[PBEsol ΔSCF on r2SCAN+rVV10 geometries] bare Ru(0001) surface, I atom (bonded to Ti, and to 3 Ru of the surface; one of 2 alike) of intact adsorbed TiI4, surface concentration Γ = 0.99 nm⁻² (remark: not checked against measurements; partly dissociated, with a bond stretched by over 18%; at best metastable, as a reacted form is lower): core-level I 3d5/2 binding-energy shift (relative to I bonded to Ti in gaseous titanium tetraiodide, after adding the adsorbate-free surface's work function) = -0.85 eV
[r2SCAN+rVV10] Ce on the Zn site at the 180° domain boundary on the (21-30) plane in wurtzite ZnO, IDB* wall with one kink per 2.5 unit cells, moving by kink propagation, q = +2, wall area per defect 89 Å² (remark: not checked against measurements; one structure has almost no gap; uncorrected for its images' field, which can attract the wall): energy barrier for the domain wall to step through the defect in the easier direction = 0.064 eV, domain-wall step barrier through the defect, harder direction = 0.065 eV, ΔE_barrier for the DW to pass the defect, overall, easier direction = 0.745 eV, maximum cumulative energy rise as the domain wall passes the defect, harder direction = 0.758 eV